Computed values

Within DFT (r2SCAN), Li2CaTi3Sb2Te3 (R3m, No. 160) is found to have a density of 5.11 g/cm³, an energy above competing phases of 93 meV/atom, a cohesive energy of 3.78 eV/atom and a states at Fermi level of 0.12 per eV per atom.
Within DFT (r2SCAN), ZnGaN2 (Pna21) is found to have a density of 5.85 g/cm³, an energy above competing phases of 310 meV/atom, a cohesive energy of 3.50 eV/atom and a states at Fermi level of 0.54 per eV per atom.
HoFe2Ge2 (I4/mmm, No. 139) was studied in DFT (r2SCAN), where its density equals 8.50 g/cm³, its energy above competing phases equals -32 meV/atom and its states at Fermi level equals 0.31 per eV per atom.
Mg3Ta2N4 (Pmn21, No. 31) was studied in DFT (r2SCAN), where its density equals 7.85 g/cm³, its energy above competing phases equals 42 meV/atom, its cohesive energy equals 5.64 eV/atom and its states at Fermi level equals 0.14 per eV per atom.
Within DFT (r2SCAN), Zn2Ga3Ge5 (P2/c, No. 13) is found to have a density of 5.93 g/cm³, an energy above competing phases of 54 meV/atom, a cohesive energy of 3.03 eV/atom and a states at Fermi level of 0.17 per eV per atom.
NiIr2O5 (Cmcm) was studied in r2SCAN+U, where its density equals 9.66 g/cm³, its energy above competing phases equals 314 meV/atom and its states at Fermi level equals 0.38 per eV per atom.
Nb8C (P21/m, No. 11) was studied in DFT (r2SCAN), where its density equals 8.32 g/cm³, its energy above competing phases equals 30 meV/atom, its cohesive energy equals 6.73 eV/atom and its states at Fermi level equals 1.07 per eV per atom.
ZrNb2Fe5 (R-3m, No. 166) was studied in DFT (r2SCAN), where its density equals 7.98 g/cm³, its cohesive energy equals 5.25 eV/atom and its states at Fermi level equals 0.751 per eV per atom.
Within r2SCAN+U, Fe4Mo3O14 (P42/mcm, No. 132) is found to have a density of 5.24 g/cm³ and an energy above competing phases of 67 meV/atom.
VPt2Al3 (C2/m) was studied in DFT (r2SCAN), where its density equals 9.94 g/cm³, its energy above competing phases equals 58 meV/atom, its cohesive energy equals 5.34 eV/atom and its states at Fermi level equals 0.27 per eV per atom.
Within DFT-PBEsol, Sc4Fe2NiBe (R-3m, No. 166) is found to have a density of 4.85 g/cm³, an energy above competing phases of 67 meV/atom and a states at Fermi level of 0.76 per eV per atom.
Within DFT (r2SCAN), TaTcSb (F-43m, No. 216) is found to have a density of 11.08 g/cm³, a cohesive energy of 5.64 eV/atom and a states at Fermi level of 1.325 per eV per atom.
TiSnSi (Cmcm, No. 63) was studied in DFT (r2SCAN), where its density equals 5.67 g/cm³, its energy above competing phases equals 101 meV/atom, its cohesive energy equals 4.63 eV/atom and its states at Fermi level equals 0.40 per eV per atom.
Within r2SCAN+rVV10, CuTi2SbO6 (P-1) is found to have a density of 4.82 g/cm³, an energy above competing phases of 92 meV/atom and a cohesive energy of 5.79 eV/atom.
Mg2Sc2Te5 (P-1, No. 2) was studied in r2SCAN+rVV10, where its density equals 5.04 g/cm³, its energy above competing phases equals 30 meV/atom and its cohesive energy equals 3.96 eV/atom.
Within DFT (r2SCAN), Zr3Sb2O10 (Pc, No. 7) is found to have a density of 6.09 g/cm³, an energy above competing phases of 67 meV/atom and a cohesive energy of 6.15 eV/atom.
In2Ge3Sb2 (Pm) was studied in r2SCAN+rVV10, where its density equals 5.56 g/cm³, its energy above competing phases equals 51 meV/atom, its cohesive energy equals 3.36 eV/atom and its states at Fermi level equals 0.02 per eV per atom.
MgSO3·5H2O (P1, No. 1) was studied in r2SCAN+rVV10, where its density equals 1.89 g/cm³, its energy above competing phases equals 37 meV/atom and its cohesive energy equals 3.87 eV/atom.
Within r2SCAN+rVV10, CsTl3Cd6Te8 (P-3m1, No. 164) is found to have a density of 6.48 g/cm³, an energy above competing phases of 53 meV/atom and a cohesive energy of 2.50 eV/atom.
Within DFT (r2SCAN), HoOsIr2B (P4/mmm, No. 123) is found to have a density of 17.06 g/cm³ and a states at Fermi level of 0.291 per eV per atom.
Tl4TiO4 (P42/n, No. 86) was studied in DFT (r2SCAN), where its density equals 7.69 g/cm³, its energy above competing phases equals 54 meV/atom and its cohesive energy equals 4.26 eV/atom.
MgCdZnO3 (P4/nmm, No. 129) was studied in DFT (r2SCAN), where its density equals 6.34 g/cm³, its energy above competing phases equals 135 meV/atom and its cohesive energy equals 3.95 eV/atom.
Within r2SCAN+U, 6H-strontium manganite (P63/mmc, No. 194) is found to have a density of 5.56 g/cm³ and an energy above competing phases of 7 meV/atom.
Within r2SCAN+rVV10, Nb2OTe2 (P4/mmm, No. 123) is found to have a density of 5.34 g/cm³, an energy above competing phases of 140 meV/atom, a cohesive energy of 5.38 eV/atom and a states at Fermi level of 0.50 per eV per atom.
Within r2SCAN+rVV10, Sc2S3 (C2/c) is found to have a density of 2.95 g/cm³ and a cohesive energy of 5.72 eV/atom. In experiments on Sc2S3 (Fddd), the cohesive energy is 5.71 eV per atom (heats of formation). In experiments on Sc2S3 (orthorhombic, Fddd), the density is 2.91 g/cm³ (298 K).
Within DFT (r2SCAN), FeO2 (I-42d) is found to have a density of 3.28 g/cm³, an energy above competing phases of 245 meV/atom and a cohesive energy of 4.61 eV/atom.
Within optB86b-vdW, KBiS (P-3m1, No. 164) is found to have a density of 4.23 g/cm³, an energy above competing phases of 164 meV/atom and a states at Fermi level of 0.01 per eV per atom.
Within DFT (r2SCAN), LaMgSi2 (Cmmm, No. 65) is found to have a density of 4.20 g/cm³, an energy above competing phases of -31 meV/atom, a cohesive energy of 4.37 eV/atom and a states at Fermi level of 0.21 per eV per atom.
Within DFT (r2SCAN), LaGdO2 (R-3m) is found to have a density of 8.56 g/cm³, an energy above competing phases of 32 meV/atom, a cohesive energy of 6.46 eV/atom and a states at Fermi level of 0.30 per eV per atom.
CrGeO3(OH) (P21, No. 4) was studied in DFT (r2SCAN), where its density equals 5.32 g/cm³ and its cohesive energy equals 4.85 eV/atom.
Within r2SCAN+U, Ni6Fe2O9 (P-31m, No. 162) is found to have a density of 6.15 g/cm³ and an energy above competing phases of 48 meV/atom.
Sr3Nb2As4 (C2/m) was studied in DFT (r2SCAN), where its density equals 5.28 g/cm³, its energy above competing phases equals 219 meV/atom, its cohesive energy equals 4.19 eV/atom and its states at Fermi level equals 0.11 per eV per atom.